Calculated properties

* amorphous In-Ga-Zn oxide (In:Ga:Zn = 5:1:6), O atom (bonded to 1 In and 3 Zn; 3.54 Å from the defect) at an O vacancy (charge +2; the missing O was bonded to 2 In and 1 Zn; nearest metals Zn at 2.1 Å, In at 2.4 Å, In at 2.4 Å, Zn at 3.0 Å and In at 3.3 Å): r2SCAN meta-GGA (remark: not checked against measurements; a learned potential made the glass; includes a lasting rearrangement of the glass; without the cell's charged background, about 0.2 eV higher per unit of positive charge; with the core hole its sign may differ) O 1s binding energy shift in the initial-state approximation, relative to the O mean in the pristine film 0.61 eV, initial-state oxygen 1s core-electron binding energy minus that of the same atom without the defect 0.17 eV
* clean (111) facet of Cu, reaction HfCp(NMe2)3 → C11H22HfN3* + H* (by C-H scission; HfCp(NMe2)3 = (cyclopentadienyl)tris(dimethylamido)hafnium) at a full inhibitor layer of benzotriazole (bound by benzotriazole → C6H4N3* + ½ H2; 4.7 per nm²), less one molecule per cell,, 1.48 nm² supercell, gas pressure 10 Pa: transition-state theory on r2SCAN+rVV10 (remark: not checked against measurements; a product has no bond to the surface, and might desorb; the inhibitors move aside, over an unknown barrier; with estimated vibrations) log10 of the rate constant of the reverse reaction in s⁻¹ at 250 °C -3.1